Task: estimate the r2SCAN meta-GGA result for Ar at the Σ17 (410)[001] symmetric tilt grain boundary in fcc Cu (one solute atom per 0.79 nm²) (remark: only its sign was checked against measurements).
Answer: free-surface minus interface segregation energy per solute atom (Rice-Wang, negative = embrittling), with the most stable site on either fracture surface -4.04 eV and W$_{sep}$(segregated) − W$_{sep}$(clean), solute at the lowest-energy site on either fracture surface -0.82 J m⁻²